First-principles data

CuAl3 in P4/mmm / r²SCAN / min. optical phonon freq. at Γ (imag. as negative) 117.7 cm⁻¹
α-SnO in P4/nmm, +2% biaxial strain in the (001) plane / rVV10 / min. optical phonon freq. at Γ (imag. as negative) 103.1 cm⁻¹
CaSO4 in F-43m, +1% uniaxial strain along [001] / PBE+D3(BJ) (remark: doubtful: differences from other cells or methods may come from unequal k-meshes, smearings or other settings) / min. optical phonon freq. at Γ (imag. as negative) -48.41 cm⁻¹
lithium metatitanate in Immm, under +1.12% shear between [001] and [100] / PBEsol / min. optical phonon freq. at Γ (imag. as negative) -177.8 cm⁻¹ / average high-frequency dielectric constant 5.450 / mean long-wavelength refractive index 2.335
HfSnS2Se2 in P3m1 / r2SCAN+D3(BJ) / min. optical phonon freq. at Γ (imag. as negative) 19.52 cm⁻¹
Lu2GaAlO6 in Cm / SevenNet-0 (machine-learned potential) / min. optical phonon freq. at Γ (imag. as negative) 79.35 cm⁻¹
GaHfP2F in P-6m2 / PET-MAD-S 1.6 (machine-learned potential) / min. optical phonon freq. at Γ (imag. as negative) 43.58 cm⁻¹
PbZnTe2 in I4/mcm / PBE / min. optical phonon freq. at Γ (imag. as negative) -34.27 cm⁻¹